| Crystal | System | Theory | Remark | Ionization energy at the positive polar face [eV] | VBM depth below the vacuum level of the negative polar face [eV] | Electron affinity of the positive polar surface [eV] | Eea (negatively polarised face) [eV] | Calculated band gap (counting any surface states) [eV] |
|---|---|---|---|---|---|---|---|---|
| vacuum-separated ZrO2 (011) slab containing 8 cation planes and constructed from the non-centrosymmetric orthorhombic structure (space group Pca2_1) | polar axis c, at -3% biaxial strain, bare | r2SCAN+rVV10 | not checked against measurements; it may have no barrier to the lower form; only metastable; the k-mesh can miss a band edge | 5.07 | 6.35 | 3.22 | 4.50 | 1.9 |